[r2SCAN+U] ZnMn3Nb2O9 (space group P3c1): elastic tensor component C11 = 250 GPa, elastic tensor component C12 = 133 GPa, elastic tensor component C13 = 94.3 GPa, elastic tensor component C33 = 231 GPa, elastic tensor component C44 = 42.3 GPa, elastic tensor component C14 = 10.1 GPa